Calculated properties

rhombohedral Mn2Co4InAl (No. 166)
functional: MACE-MPA-0 (machine-learned potential)
remark: without LO-TO splitting
highest Γ-point phonon frequency: 346 cm^-1

tetragonal ScAg2 (No. 139), uniaxially strained by +1.5% along [110], zero transverse strain
functional: r2SCAN+rVV10
mean density of states in a window of roughly ±0.2 eV centred on EF: 0.390 states/eV per atom

monoclinic InAlGa2As2Bi2 (No. 6)
functional: LDA
bulk modulus B0: 55 GPa

cubic perovskite BaPbO3
functional: PBE
remark: doubtful
mean density of states in a window of roughly ±0.2 eV centred on EF: 0.115 states/eV per atom

orthorhombic InBPAs (No. 25)
functional: PET-MAD-S 1.6 (machine-learned potential)
E_form: 0.02 eV atom⁻¹

hcp Cu, biaxially strained by -2% in the (0001) plane
functional: EAM (force field)
E_strain: 8.284 meV per atom
avg. in-plane stress (+ = tension): -5.891 GPa

trigonal FeCo2Si6 (No. 164)
functional: PBEsol
cell parameter a: 3.758 Å
unit-cell edge length c: 9.249 Å
theoretical density: 5.024 g/cc
mean NN distance: 2.300 Å
shortest Co–neighbor distance in the first coordination shell: 2.292 Å
longest Co bond length in the first coordination shell: 2.317 Å

tetragonal GeSc2Se2Te2 (No. 119), biaxially strained by -2.4% in the (001) plane
functional: PBE
E_strain: 14.26 meV per atom
avg. in-plane stress (+ = tension): -3.778 GPa

M-type LuTaO4 (No. 15)
functional: AM05
calculated Eg (direct): 3.996 eV

orthorhombic ordered Ga0.2Al0.8As (No. 44)
functional: MACE-MPA-0+D3(BJ) (machine-learned potential)
frequency of the lowest Γ-point optical mode (negative values denote imaginary frequencies): 68.04 cm^-1

monoclinic LiYFeF6 (No. 9)
functional: PBE+U
cell parameter a: 5.269 Å
lattice parameter b: 9.054 Å
unit-cell edge length c: 9.833 Å
β angle of the conventional unit cell: 90.20 deg

cubic Cd4N (No. 221)
functional: PBEsol
average volume per atom: 19.2 Å3/atom

rhombohedral AgSbTi2O6 (No. 146)
functional: PBE
cell parameter a: 5.209 Å
unit-cell edge length c: 17.48 Å
theoretical density: 5.109 g/cc
mean NN distance: 1.986 Å
shortest O–neighbor distance in the first coordination shell: 1.867 Å
longest O bond length in the first coordination shell: 2.126 Å

ZrSn3S7Se, 2D slab
functional: PBE
calculated bandgap energy: 0.63 eV

orthorhombic Na2MnCl4 (No. 55), under uniaxial strain of +1.5% in the [001] direction
functional: SevenNet-l3i5 (machine-learned potential)
E_strain: 0.554 meV per atom
tension-positive uniaxial stress: 0.505 GPa

trigonal Ga3AlIn2N6 (No. 157), under uniaxial strain of -1.5% in the [1-100] direction
functional: PBEsol
average volume per atom: 12.4 Å3/atom